- LaAlTa2O8 (C2, no. 5), biaxially strained by +1% in the (100) plane: r²SCAN electron effective mass m* 1.07 mₑ
- SnGeS3Se (Ima2): PBE0 theoretical bandgap energy 1.60 eV
- Ni2Ge (P63/mmc, no. 194), under 9 GPa pressure: vdW-DF electronic density of states near the Fermi level (within about 0.2 eV) 0.647 states/eV per atom
- alpha-MgCl2 (R-3m), +3% biaxial strain in the (0001) plane: PBE+D3(BJ) out-of-plane strain normal to (0001) -1.983 %
- Ni7Al2Ge2 (P-6m2), -0.75% biaxial strain in the (0001) plane: GGA-PBEsol unit cell dimension a 3.906 angstrom, cell length c 9.834 angstrom, crystal density 7.796 g/cm^3, average nearest-neighbor distance 2.343 angstrom, shortest bond length from Ni to its first coordination sphere 2.255 angstrom, maximum distance from Ni to its first-shell neighbors 2.639 angstrom
- BiSbS3, 2D sheet: GGA-PBEsol (remark: doubtful) valence band maximum below the vacuum level 6.11 eV
- Ce3In (Pm-3m, no. 221), +1.5% biaxial strain in (110), no Poisson relaxation: GGA-PBEsol total magnetic moment per atom 0.61 μB per atom
- Pt2NiCuAl5 (P3m1), at 3 GPa: GGA-PBEsol unit cell dimension a 4.005 angstrom, cell length c 10.21 angstrom, crystal density 7.578 g/cm^3, average nearest-neighbor distance 2.442 angstrom, shortest bond length from Ni to its first coordination sphere 2.364 angstrom, maximum distance from Ni to its first-shell neighbors 2.936 angstrom
- Pt4B3 (C2/c): PET-OMat-S (machine-learned potential) Voigt–Reuss–Hill shear modulus 59.96 GPa, Young's modulus E in the Hill approximation 163.8 GPa, Poisson's ratio (Voigt–Reuss–Hill average) 0.366, longitudinal wave speed c_L in a polycrystal 4.248 km/s, speed of sound (shear waves, polycrystal) 1.954 km/s, Debye temperature Θ_D from the average sound velocity 284.1 K
- SrCu2O2 (I41/amd, no. 141), biaxially strained by +1.6% in the (001) plane: MACE-MPA-0 (machine-learned potential) elastic strain energy 1.995 meV atom⁻¹, avg. in-plane stress (+ = tension) 1.302 GPa
- SnGeSi2O8 (Pm, no. 6): rSCAN electron effective mass m* 0.33 mₑ
- Ru5Co4Ni (P4/mmm): GGA-PBEsol highest spin magnetic moment among all atomic sites 1.278 μ_B